Computed values

At the MACE-MPA-0 (machine-learned potential) level, Ba2LaFeO6 [Fm-3m] (remark: not the ground state) shows a bulk modulus B_0 of 105 GPa. According to PET-OMAD-S+D3(BJ) (machine-learned potential), Cs₂CuAuBr₆ [I4/mmm] has a bulk modulus B_0 of 22 GPa. At the MACE-MPA-0 (machine-learned potential) level, LaPtNi2Pd2 [Cmmm] shows a bulk modulus B_0 of 130 GPa. According to rVV10, TaNbMoS₅Se [P1] has a bulk modulus B_0 of 53 GPa. According to PET-MAD-S 1.6 (machine-learned potential), Sc2BiTe [R-3m] has a bulk modulus B_0 of 59 GPa. At the rigid-ion Morse (force field) level, Mg3NiO4 [Cmmm] shows a bulk modulus B_0 of 174 GPa. At the DFT (PBEsol) level, RaBiO₂I [Cmcm] shows a bulk modulus B_0 of 35 GPa. At the DFT (PBEsol) level, Zr2NiGe2 [C2/m] shows a bulk modulus B_0 of 155 GPa. At the DFT (r2SCAN) level, HfMn4P2 [P42/mnm] shows a bulk modulus B_0 of 260 GPa. At the SevenNet-0 (machine-learned potential) level, Nb₅CoRu₅Pt [Imm2] (remark: doubtful: it relaxed to a cell whose proportions differ from the given one's by over 8%) shows a bulk modulus B_0 of 190 GPa. According to SevenNet-l3i5 (machine-learned potential), NiTi2O5 [Cmcm] has a bulk modulus B_0 of 162 GPa. At the hybrid DFT (HSE06) level, Li₃Hg₂In₃S₈ [P4̄] shows a bulk modulus B_0 of 44 GPa.